First-principles data

AsO2 (Pnma) by r2SCAN+D4 -> D$_{calc}$ 4.38 g/cc, ΔE vs. competing phases -6 meV per atom
Nd2MgNi2 (P4/mbm), (310) surface, no spin by r2SCAN -> γ$_{surf}$ 1.10 J/m²
(010)-oriented N$_2$S$_3$O surface (Cc) by r2SCAN+rVV10 (remark: perhaps lowered by a distortion) -> γ$_{surf}$ 0.17 J/m²
(010)-oriented eta-AuSn$_4$ surface (Ccce) by RPBE -> E$_{ad}$ of H using RPBE 0.57 eV
Zr$_3$Mn$_8$Zn (P3m1) by r2SCAN -> elongation of the equilibrium crystal shape 1.03, equilibrium crystal shape (ECS) flatness 1, fractional area of the dominant set of symmetry-equivalent faces on the Wulff polyhedron 29 %, weighted surface energy γ̄ (Wulff shape) 1.75 J/m², 5 nm particle formation energy 0.124 eV atom⁻¹, ECS sphericity 0.97
(102)-oriented TiTaN surface (P2/m) by r2SCAN -> γ$_{surf}$ 2.54 J/m²
La$_3$Pd$_4$Sb$_4$ (Immm) by r2SCAN -> D$_{calc}$ 8.14 g/cc, ΔE vs. competing phases 39 meV per atom, cohesive energy E$_c$ 4.58 eV atom⁻¹, density of states at the Fermi level 0.37 per eV per atom
Nd$_3$MgIn$_2$ (P$\bar{3}$m1) by r2SCAN -> ΔE$_f$ -0.49 eV atom⁻¹
Ca$_2$(Se$_2$O$_5$)(SeO$_3$) (P$\bar{1}$) by HSE06 -> calculated lowest direct bandgap 4.88 eV
Zn2SnS4 (I-42m) by G0W0@r2SCAN -> calculated smallest vertical QP gap minus fundamental QP gap (G₀W₀ without e–h interaction) 0.00 eV
BeRu15C64O64 (C2/m) by HSE06 -> calculated band-gap energy (incl. SOC) 0.98 eV
(010)-oriented Cu$_4$AuZn surface (P2$_1$/m) by r2SCAN -> ΔE_H* (r2SCAN) -0.19 eV, ΔE_S* (r2SCAN) -1.30 eV, E$_{ads}$(H) − E$_{ads}$(S) (r2SCAN) 1.12 eV
Sc$_4$ZrN$_5$ (Immm) by r2SCAN -> surface energy γ of the lowest-energy face in its most stable termination 1.44 J/m², work function of the most stable termination of the lowest-energy surface 2.37 eV
CuGaTeS (Cc) by HSEsol -> calculated band gap 1.71 eV
(101)-oriented MnCo$_5$Ga$_2$ surface (I4/mmm) by r2SCAN -> vacuum work function 4.31 eV
RhBiSb (P2$_1$/c) by r2SCAN -> ΔE$_f$ -0.37 eV atom⁻¹
(001)-oriented Si$_2$H$_2$S$_3$ surface (P$\bar{4}$2$_1$c) by r2SCAN+rVV10 -> γ$_{surf}$ 0.16 J/m²
zinc-blende BePo by r2SCAN -> average volume per atom 25.4 Å3/atom
(111)-oriented Li$_2$Ga$_2$GeS$_6$ surface (Fdd2) by r2SCAN -> γ$_{surf}$ 0.38 J/m²
Nd3ZnO (Cmcm) by r2SCAN+rVV10 -> shear modulus G 33 GPa, Young modulus 86 GPa
ZrTi2N (Cmmm), (100) surface by r2SCAN -> ΔE_F* (r2SCAN) -2.965 eV
Cd$_3$BeTe$_4$ (I$\bar{4}$2m) by r2SCAN+rVV10 -> incompressibility 47 GPa
Mg$_3$CdS$_4$ (Cmmm) by r2SCAN -> ε$_∞$ (r2SCAN) 5.47
(001)-oriented NaAlMo$_2$O$_8$ surface (C2/c) by band alignment (HSE06, as a correction to r2SCAN+rVV10) -> lower of the HSE06 electron and hole injection barriers from CdTe 1.62 eV, hybrid-functional (HSE06) hole barrier ΔE$_v$ from CdTe for the most stable surface 2.13 eV, HSE06 conduction band offset relative to CdTe for the most stable surface 1.62 eV
(110)-oriented PdCrTiO$_6$ surface (P4$_2$nm) by r2SCAN+U (remark: with the H2O split) -> adsorption energy for H$_2$O bound to a cationic metal or metalloid centre -1.37 eV, E$_{ads}$(CO) − E$_{ads}$(H$_2$O) on a metal or metalloid ion 0.85 eV
(221)-oriented L12 NbZn$_3$ surface by PBEsol -> vacuum work function 4.08 eV
SrPdCu (Pnma) by r2SCAN -> incompressibility 61 GPa
Na$_{15}$Ge$_4$ (I$\bar{4}$3d) by r2SCAN -> D$_{calc}$ 2.12 g/cc, ΔE vs. competing phases 2 meV per atom, cohesive energy E$_c$ 1.75 eV atom⁻¹, density of states at the Fermi level 0.47 per eV per atom
C15 CaPt2 (Fd-3m), (100) surface by r2SCAN+rVV10 -> γ$_{surf}$ 1.65 J/m²
RuSeS (P2$_1$3) by HSE06+D3 -> net magnetic moment μ 0.00 Bohr magnetons per atom
Ba$_2$Pd$_{12}$Bi$_7$ (P$\bar{3}$) by r2SCAN+rVV10 -> incompressibility 93 GPa
WRu5 (P-62m), (11-21) surface by r2SCAN -> γ$_{surf}$ 3.14 J/m²